Computed values

U2O2Te in No. 139, (101) surface plane, 11.1 Å thick
functional: r²SCAN
remark: doubtful
work function: 2.45 eV

NbAsSe5, Ti_Nb defect in a sheet, 1 out of 4
functional: r²SCAN
remark: doubtful
work function: 4.82 eV

Ti2PdN in No. 194, (11-20) surface plane, 7.4 Å thick
functional: r²SCAN+D3(BJ)-ATM
work function: 3.49 eV

YScPt2 in No. 225, (110) surface plane, 7.1 Å thick
functional: GGA-PBEsol
work function: 3.57 eV

IrPd8 in I4/mmm, (001) surface, 3.9 Å film
functional: GGA-PBEsol
work function: 5.22 eV

HfZr2N in No. 166, (11-20) surface plane, 6.4 Å thick
functional: HSE06
work function: 3.06 eV

SrLa2Cu6, (10-10) film, about 13 Å thick ({11-20} on the underlying hexagonal axes), with Ag for the outermost Cu
functional: HISS
work function: 3.54 eV

CrGa2Sb2 in No. 72, (010) surface plane, 5.8 Å thick
functional: HSE06
remark: doubtful
work function: 4.46 eV

AuAl in No. 193, (0001) surface plane, 9.5 Å thick
functional: optB88-vdW
work function: 4.87 eV

Sc2HfZn6 in No. 191, (10-10) surface plane, 6.4 Å thick
functional: r²SCAN+SOC
work function: 4.27 eV

Hf5Te4 in No. 87, (110) surface plane, 22.5 Å thick
functional: GGA-PBEsol
work function: 3.56 eV

Sc2InN in No. 194, (10-10) surface plane, 11.2 Å thick
functional: HSE06
work function: 3.16 eV

Co4PdNi3 in No. 12, (010) surface plane, 6.3 Å thick
functional: GGA-PBEsol
work function: 4.58 eV

Co2PtNi3Al6, thin film exposing the (100) face, thickness ≈ 12 Å, indexed as {102} in the underlying tetragonal cell, Ir substituted for the outermost Co
functional: r²SCAN
remark: doubtful
work function: 4.85 eV

Y3AgAl3Ge2 in No. 189, (10-10) surface plane, 18.1 Å thick
functional: BLYP
work function: 2.58 eV

Zr2Ti2C3 in No. 12, (001) surface plane, 15.8 Å thick
functional: r²SCAN
work function: 3.38 eV

Sc2SbTe in P4/mmm, (110) surface, 8.7 Å film
functional: HSE06
work function: 3.36 eV

BaZnAlSi2 in No. 119, (100) surface plane, 4.4 Å thick
functional: LDA
work function: 3.50 eV

CoNi2Ga6 in P-3m1, (10-10) surface, 13.8 Å film
functional: LDA
work function: 4.46 eV

nickel monoselenide in No. 166, 2D slab, 3 layers thick
functional: rVV10
work function: 4.86 eV

SrPtAs in No. 187, (11-20) surface plane, 10.6 Å thick
functional: r²SCAN
work function: 3.73 eV

PtAg3, (010) film, about 8 Å thick ({110} on the underlying cubic axes), with Au for the outermost Ag
functional: GGA-PBEsol
work function: 5.18 eV

WMoCr in No. 129, (100) surface plane, 6.1 Å thick
functional: GGA-PBEsol
work function: 4.11 eV

SrGa2Si2 in No. 164, (11-20) surface plane, 6.3 Å thick
functional: HSE06
remark: doubtful
work function: 3.68 eV

ZrAuCu in I4mm, (100) surface, 5.1 Å film
functional: r²SCAN
work function: 4.09 eV

Hf2S3 in No. 148, (11-20) surface plane, 12.1 Å thick
functional: r²SCAN
work function: 4.35 eV

ordered ZrIn0.5Al0.5 in No. 123, (110) surface plane, 6.5 Å thick
functional: r²SCAN+rVV10
work function: 3.88 eV

ordered Zr0.25Ti0.75Te2 in No. 166, 2D slab, 3 layers thick
functional: rVV10
work function: 5.03 eV

MgTi4InN2 in No. 187, (11-20) surface plane, 6.1 Å thick
functional: GGA-PBEsol
work function: 3.39 eV

yttrium monocarbide in No. 12, (010) surface plane, 5.2 Å thick
functional: r²SCAN
work function: 3.18 eV

Sc3Zn4Al2 in No. 12, (110) surface plane, 7.7 Å thick
functional: TM
work function: 4.11 eV

ScSeS in No. 4, (100) surface plane, 3.7 Å thick
functional: WC
remark: doubtful: the cell's symmetry or starting geometry may have kept it from a lower structure
work function: 4.52 eV